Calculated properties

formula; space group; system; functional; result
IrRuMgGe; F-43m; neutral antisite ruthenium on the iridium sublattice, relative to the pure elements, supercell of 32 atoms; PET-OMAD-S (machine-learned potential); formation energy 0.55 eV
Sn2Ni3Sb; Cmcm; (110) slab, slab thickness = 5.9 Å; r2SCAN; work function 4.48 eV